Within DFT-r2SCAN, anhydrite (CaO4S) (300 K) is found to have an a-axis phonon thermal conductivity κph of 5.8 W/m-K, a lattice thermal conductivity along the b axis of 6.7 W/m-K and a κL along c of 6.1 W/m-K. When it is measured, the thermal conductivity is 4.77 W/(m K) (anhydrite, 298 K) and the thermal conductivity is 5.6 W/(m K) (anhydrite, orthorhombic, 298 K, tensor component k11).
Within DFT-r2SCAN, CrIrPd2 (P4/mmm) is found to have an absolute value of the nuclear quadrupole coupling constant of iridium of 67.8 MHz, a highest ν_NQR(Ir) of 33.9 MHz and a Pd quadrupolar asymmetry parameter ηQ of 0.60.
Ca2Al (C2/m) was studied in DFT-r2SCAN, where its density of states at the Fermi energy equals 0.59 per eV per atom and its bare Sommerfeld coefficient equals 4.17 mJ/(mol K²).
Within DFT-r2SCAN, Si3V5 (P63/mcm) is found to have a Curie point temperature of 112 K, a paramagnetic Curie temperature θp of 2.3 K, a spin-wave stiffness constant D of 499 meV Å² and an exchange stiffness of 3.7 pJ/m.
Within GW (G0W0@r2SCAN), LiLa2TaO6 (P21/c) is found to have a theoretical Eg^dir of 6.18 eV, a theoretical electronic band gap Eg with SOC included of 6.11 eV and a theoretical spin-orbit-corrected direct band-gap energy of 6.14 eV.
Within DFT-r2SCAN, AuIn (P63/mmc) is found to have a principal component of the electric field gradient at the gold site of -20.7 ×10²¹ V/m², an Au quadrupolar asymmetry parameter ηQ of 0.00, an absolute value of the nuclear quadrupole coupling constant of gold of 274 MHz and a highest ν_NQR(Au) of 137 MHz.
VMoCoPt (Pmmm) was studied in DFT-r2SCAN, where its paramagnetic Curie temperature θp equals -146 K.
Within r2SCAN+rVV10, Cl12La7Tc (R-3) is found to have a volume of 32.5 Å³ per atom.
Within DFT-r2SCAN, 197Au Mössbauer spectroscopy of Au2Mg3Y2 (C2/m) is found to have a quadrupole splitting ΔEQ of Au of -1.41 mm/s, a principal component of the electric field gradient at the gold site of -12.9 ×10²¹ V/m² and an Au quadrupolar asymmetry parameter ηQ of 0.46.
Within r2SCAN+rVV10, Imma Zn2SnO4(101) [spinel (111)] on I-42d MgSiAs2(100) is found to have an interface dipole Δ of -1.02 eV.
the GaAs0.625P0.375/In0.25Al0.375Ga0.375As0.375P0.625 interface, pseudomorphic on GaAs(001) was studied in HSE06+SOC, where its conduction band offset ΔEc (positive if lower in the first layer) equals 0.105 eV.
Within DFT-r2SCAN, BeCN2 (I-4m2) is found to have a hole effective mass including the polaron correction of 1.3 m0.
Within r2SCAN+rVV10, the 197Au Mössbauer spectrum of TlAuSnTe2 (P2/c) is found to have a quadrupole splitting ΔEQ of Au of 3.56 mm/s, a principal component of the electric field gradient at the gold site of 30.9 ×10²¹ V/m² and an Au quadrupolar asymmetry parameter ηQ of 0.74.
Within DFT-r2SCAN, Pd6PtCu5 (P2/m) is found to have a principal component of the electric field gradient at the platinum site of 1.31 ×10²¹ V/m² and a Pt quadrupolar asymmetry parameter ηQ of 0.09.
Ag2Ca4La (P21/m) was studied in DFT-r2SCAN, where its principal component of the electric field gradient at the lanthanum site equals -5.30 ×10²¹ V/m², its La quadrupolar asymmetry parameter ηQ equals 0.29, its absolute value of the nuclear quadrupole coupling constant of lanthanum equals 26.4 MHz and its highest ν_NQR(La) equals 5.60 MHz.
Within DFT-r2SCAN, 197Au Mössbauer spectroscopy of Au2Ca3Pd2 (C2/m) is found to have a quadrupole splitting ΔEQ of Au of 2.54 mm/s, a principal component of the electric field gradient at the gold site of 24.0 ×10²¹ V/m² and an Au quadrupolar asymmetry parameter ηQ of 0.06.
Within DFT-r2SCAN, BiGa2Sc5 (I4/mcm) is found to have a Curie point temperature of 187 K, a molecular-field ordering temperature of 211 K, a paramagnetic Curie temperature θp of 211 K and an energy span of the magnon dispersion of 67 meV.
A neutral Ti vacancy defect in O8Sn3Ti (Immm) (under titanium-rich conditions) was studied in DFT-r2SCAN, where its unrelaxed defect formation energy equals 17.75 eV and its change in total magnetic moment equals 2 Bohr magnetons.
Ir2MnW (P4/mmm) was studied in r2SCAN+SOC, where its orbital magnetic moment of tungsten with spins along c equals -0.033 Bohr magnetons, its orbital magnetic moment of iridium with spins along c equals 0.045 Bohr magnetons, its W orbital magnetic moment (spin quantization axis along [110]) equals -0.032 Bohr magnetons and its Ir orbital magnetic moment (spin quantization axis along [110]) equals 0.054 Bohr magnetons.
Within r2SCAN+rVV10, Ag2Ga2SeTe3 (C2) is found to have a single-axis rms displacement u_rms (Ag, 298 K) of 0.175 Å, a single-axis rms displacement u_rms (Ga, 298 K) of 0.121 Å, a single-axis rms displacement u_rms (Te, 298 K) of 0.125 Å and a single-axis rms displacement u_rms (Se, 298 K) of 0.124 Å.
C19H10AuClF4NPS (P-1) was studied in r2SCAN+rVV10, where its N quadrupolar asymmetry parameter ηQ equals 0.09, its principal component of the electric field gradient at the gold site equals -61.9 ×10²¹ V/m² and its Au quadrupolar asymmetry parameter ηQ equals 0.06.
Within DFT-r2SCAN, ternesite (Ca5O12SSi2) (300 K) is found to have a 4ph percentage of the scattering rate of heat-carrying modes of 24 and a percentage contribution of tunneling to thermal conductivity of 49.
R-3c IrF3 (10-11) grown on Fm-3m YN (100) was studied in r2SCAN+rVV10, where its interface dipole Δ equals 3.77 eV.
AgAlO8Si3 (P-1) (300 K) was studied in DFT-r2SCAN, where its median mean free path of heat-carrying phonons equals 1.5 nm and its median lifetime of heat-carrying phonons equals 0.85 ps.
197Au Mössbauer spectroscopy of AlAuCaGa2 (Imm2) was studied in DFT-r2SCAN, where its quadrupole splitting ΔEQ of Au equals -1.95 mm/s, its principal component of the electric field gradient at the gold site equals -18.4 ×10²¹ V/m² and its Au quadrupolar asymmetry parameter ηQ equals 0.03.
AuCa2Ni (Amm2) was studied in DFT-r2SCAN, where its principal component of the electric field gradient at the gold site equals 17.0 ×10²¹ V/m² and its Au quadrupolar asymmetry parameter ηQ equals 0.70.
InO8P2Y (I-4m2) was studied in DFT-r2SCAN, where its powder d_eff equals 0.05 pm/V, its largest nonlinear optical coefficient d with fundamental and second harmonic polarised in the same direction equals 0.07 pm/V and its nonlinear optical Miller delta δM equals 0.004 pm/V.
GeSe2Sr (Pmc21) was studied in r2SCAN+rVV10 and r2SCAN, where its polaronic electron mass equals 0.45 m0 and its hole effective mass including the polaron correction equals 0.57 m0.
Within DFT-r2SCAN, IrLa4Ru (Cmmm) is found to have a principal component of the electric field gradient at the iridium site of 8.65 ×10²¹ V/m² and an Ir quadrupolar asymmetry parameter ηQ of 0.04.
Within r2SCAN+SOC, p-type transport in In2S5Zn2 (P63mc) (remark: The undoped crystal's own electrons and holes change the coefficient by 10 μV/K or more up to 10¹⁹ per cm³ at 600 K and up to 10¹⁹ at 900 K, and the second set's often at heavier doping and lower temperature too. Those values, of which some even have their sign reversed, hang on the gap, and on giving electrons and holes the same relaxation time. r2SCAN usually makes a gap too narrow. HSE06 gives these bands a gap of 0.85 eV) is found to have a thermoelectric power at 600 K and a carrier density of 1e+18 cm⁻³ of 31 μV K⁻¹.
Within DFT-r2SCAN, Cu2GeHgS2Se2 (Fmm2) is found to have an absolute value of the nuclear quadrupole coupling constant of mercury of 95.2 MHz, a highest ν_NQR(Hg) of 52.9 MHz and a Ge quadrupolar asymmetry parameter ηQ of 0.32.
Within DFT-r2SCAN, the 193Ir Mössbauer spectrum of Nd4MgIr (F-43m) is found to have a quadrupole splitting ΔEQ of Ir of 4.11 mm/s, a principal component of the electric field gradient at the iridium site of 26.6 ×10²¹ V/m² and an Ir quadrupolar asymmetry parameter ηQ of 0.00.